Simulation summary

At the r2SCAN+D3(BJ) level, CdBr$_2$ [C2/m] shows a volume of 29.0 Å³/atom.
At the optB86b-vdW level, ZrNbN [P4/nmm] shows a density of states within about 0.2 eV of the Fermi level of 0.482 states/eV per atom.
At the DFT-PBEsol level, neutral aluminum on the gold site ($\mathrm{Al_{Au}}$) in Mg$_3$Y$_3$Au$_2$Al [P-62m] (27-atom supercell, elemental reference states) shows a formation energy of 1.17 eV.
At the DFT-PBEsol level, the (0 0 1) surface plane of YRe$_4$Si$_2$ [P4$_2$/mnm] (thickness t = 4.1 Å) shows a surface energy of 3.03 J/m2.
At the HISS level, VBr2I [Cmcm] shows a largest spin moment on one atom of 1.952 μB.
At the DFT-r2SCAN level, the (1 0 0) surface plane of FeTi$_2$Si$_2$ [P4/mbm] (thickness t = 9.0 Å) (remark: doubtful) shows a work function of 4.03 eV.
According to DFT-r2SCAN, substitutional indium on the germanium site ($\mathrm{In_{Ge}}$) in ordered BeGeP$_{0.5}$As$_{1.5}$ [C2] (doped with 8.33% indium) has a lattice constant a of 12.01 Å, a lattice constant b of 5.362 Å, a lattice constant c of 5.365 Å, a mean distance from the doped site to its 4 nearest neighbours of 2.557 Å and a change in volume per atom of 0.918 %.
At the DFT-r2SCAN level, substitutional iridium on the cobalt site ($\mathrm{Ir_{Co}}$) in CaCoGa$_4$ [P2$_1$/m] (1 in every 4 substituted) shows a substitution energy of -1.06 eV.
According to DFT-r2SCAN, ordered ZnSi$_{0.75}$Ge$_{0.25}$O$_3$ [Cm] has a volume of 12.5 Å³/atom.
According to RPA@r2SCAN, CoIn$_4$ [Pm-3m] has a formation energy of 0.08 eV/atom.
At the DFT-PBEsol level, NbNiSi [Pnma] shows a density of states within about 0.4 eV of the Fermi level of 0.611 states/eV per atom.
According to DFT (LDA), BaRhIrSn$_2$ [F222] has a density of states within about 0.4 eV of the Fermi level of 0.506 states/eV per atom.
According to HISS, K3Na2I5 [Immm] has a computed band gap of 5.06 eV.
According to DFT-r2SCAN, the (010) surface of SrMn2F6 [C2/m] (4.1 Å film) (remark: not the ground state) has a largest spin moment on one atom of 4.231 μB.
According to DFT-r2SCAN, Ag substituting for Mo in MoAl5 [R-3c] (25% Ag) has a density of states within about 0.4 eV of the Fermi level of 0.359 states/eV per atom.
At the DFT (LDA) level, a 2D sheet of HfSnS$_4$ shows an ionization potential of 6.90 eV.
According to DFT-r2SCAN, a neutral Fe vacancy in Fe2ZnAl [I4/mmm] (36-atom cell) has a density of states within about 0.4 eV of the Fermi level of 0.510 states/eV per atom, a spin polarisation near the Fermi level of -35.96 %, a net spin moment of the cell of 42.18 μB and a largest spin moment on one atom of 2.767 μB.
At the DFT-r2SCAN level, substitutional germanium on the arsenic site ($\mathrm{Ge_{As}}$) in Pd$_5$CuAs [P4/mmm] (1 in every 4 substituted) shows a substitution energy of -0.02 eV.
At the DFT-PBEsol level, a neutral vacancy on the tellurium sublattice ($\mathrm{V_{Te}}$) (site 2 of 2) in Pb$_5$HgTe$_6$ [C2/m] (36-atom supercell) (remark: doubtful: the cell's symmetry or starting geometry may have kept it from a lower structure) shows a mean outward shift of the defect site's first shell of neighbours of 0.128 Å and a largest shift of a host atom of 0.221 Å.
At the DFT-PBEsol level, the (0 0 1) surface plane of CaZnP [C2/m] (thickness t = 12.5 Å) shows a computed band gap of 0.83 eV.
At the BEEF-vdW level, the (1 1 0) surface plane of CsVCl$_6$ [F-43m] (thickness t = 10.6 Å) shows an electron affinity of 6.45 eV.
According to PET-OMat-S (machine-learned potential), SrCaAg [I4mm] has a lowest optical phonon at the zone centre (negative if imaginary) of 74.09 cm⁻¹.
According to DFT (LDA), substitutional cadmium on the zinc site ($\mathrm{Cd_{Zn}}$) in Mg$_5$AgZn$_2$ [I4/mcm] (doped with 12.5% cadmium) has a density of states within about 0.4 eV of the Fermi level of 0.334 states/eV per atom.
At the HSEsol level, the (11-20) surface plane of ZnMoN$_2$ [P6$_3$mc] (thickness t = 7.2 Å) shows a computed smallest direct gap of 0.739 eV.
At the DFT-HSE06 level, AgRa$_2$ReO$_6$ [Fm-3m] shows a computed band gap of 2.20 eV.
According to DFT-r2SCAN, substitutional nickel on the zinc site ($\mathrm{Ni_{Zn}}$) (9-fold site) in Y$_2$PtZn$_5$ [P2$_1$/m] (1 in every 20 substituted) has a density of states within about 0.4 eV of the Fermi level of 0.487 states/eV per atom.
According to DFT-r2SCAN, the (1 0 0) surface plane of TaRhCoZn [I-4m2] (thickness t = 6.0 Å) has a work function of 4.58 eV.
According to DFT-PBEsol, substitutional tantalum on the yttrium site ($\mathrm{Ta_{Y}}$) in Y$_2$Si$_2$O$_7$ [P2$_1$/m] (1 in every 8 substituted) has a net spin moment of the cell of 2 μB.
According to DFT-PBEsol, As substituting for Sn (8-fold site) in BaPtSn3 [I4mm] (1 in 15) has a substitution energy of 0.16 eV.
According to SCAN+rVV10, neutral aluminum on the silver site ($\mathrm{Al_{Ag}}$) (next to 5 Ag and 7 Al) in Ag$_3$Al$_5$ [P2/m] (in the silver-rich limit, using a cell of 32 atoms) (remark: doubtful: it includes the strain energy of another functional's geometry) has a formation energy of 0.46 eV.
According to DFT (LDA), substitutional arsenic on the silicon site ($\mathrm{As_{Si}}$) in ordered Ge$_{0.75}$Si$_{0.25}$ [R-3] (1 in every 16 substituted) (remark: doubtful: it includes the strain energy of another functional's geometry) has a substitution energy of 0.07 eV.
At the PET-OMat-S (machine-learned potential) level, a neutral Mo-on-Se antisite (site 2 of 2) in W3MoS4Se2Te2 [P3m1] (36-atom cell, from the pure elements) (remark: doubtful: it includes the strain energy of another functional's geometry) shows a formation energy of 4.60 eV.